Hf2Mo3Cr in R-3m, neutral Mo-on-Cr antisite, 24-atom cell, from the pure elements / HSE06 (remark: doubtful: it includes the strain energy of another functional's geometry) / formation energy: -1.34 eV
LaScNi10 in Pmmm, neutral B interstitial, 24-atom cell, from the pure elements / MACE-MPA-0 (machine-learned potential) / formation energy: 0.41 eV
AlGa$_6$P$_5$As$_2$ in Cm, neutral As vacancy defect (site 2 of 2), pure-element reservoirs, 42-atom supercell / HSE06 / formation energy: 3.83 eV
Al$_3$GaAsSb$_3$ in P3m1, neutral Sb antisite on the As site, pure-element reservoirs, 32-atom supercell / r2SCAN+D3(BJ)-ATM / formation energy: 0.29 eV
Pt$_3$CrY$_2$Si$_4$ in P$\bar{4}$m2, neutral Pt vacancy defect (5-fold site), pure-element reservoirs, 30-atom supercell / PBEsol / formation energy: 2.78 eV
Rh$_2$V$_5$Ta in P$\bar{4}$m2, neutral Ta antisite on the Rh site, pure-element reservoirs, 32-atom supercell / r2SCAN / formation energy: 1.76 eV
Pt$_3$TaCa$_2$Si$_4$ in P$\bar{4}$m2, neutral Ta vacancy defect, pure-element reservoirs, 40-atom supercell / PET-OMAD-S (machine-learned potential) / formation energy: 1.24 eV
VMo3Ge5Si3 in Pm, neutral Si vacancy (next to 2 Ge, 2 Mo and 2 V), 24-atom cell, from the pure elements / LDA (remark: doubtful: it includes the strain energy of another functional's geometry) / formation energy: 3.66 eV
HgRbCsTe in F$\bar{4}$3m, neutral Rb vacancy defect, pure-element reservoirs, 32-atom supercell / r2SCAN+D4 (remark: doubtful: it includes the strain energy of another functional's geometry) / formation energy: 2.62 eV
KLaGeS4 in P21, neutral Ge-on-S antisite (site 4 of 4), 28-atom cell, from the pure elements / r2SCAN / formation energy: 4.05 eV
Pb6SSe3Te2 in P4mm, neutral Se-on-Te antisite (site 1 of 2), 24-atom cell, from the pure elements / PET-OMat-S (machine-learned potential) / formation energy: -0.34 eV
AlPtCoTi in I$\bar{4}$m2, neutral Pt vacancy defect, pure-element reservoirs, 32-atom supercell / vdW-DF3-opt1 (remark: doubtful: it includes the strain energy of another functional's geometry) / formation energy: 2.74 eV
Y6GaAs2Se3 in C2/m, neutral Y vacancy (next to 2 As, 1 Ga and 3 Se), 36-atom cell, from the pure elements / r2SCAN+SOC (remark: doubtful: it includes the strain energy of another functional's geometry) / formation energy: 3.36 eV
RuPtNi2Al4 in P4mm, neutral Pt vacancy, 32-atom cell, from the pure elements / PBEsol / formation energy: 1.76 eV
Al$_3$Ga$_3$ScN$_7$ in Cm, neutral N vacancy defect (site 5 of 7), pure-element reservoirs, 42-atom supercell / HSE06 (remark: doubtful: it includes the strain energy of another functional's geometry) / formation energy: 4.11 eV
hcp rubidium, neutral lattice vacancy, pure-element reservoirs, 36-atom supercell / PBEsol / formation energy: 0.32 eV [experimental value: Rb (Im-3m): vacancy formation energy = 0.27 eV]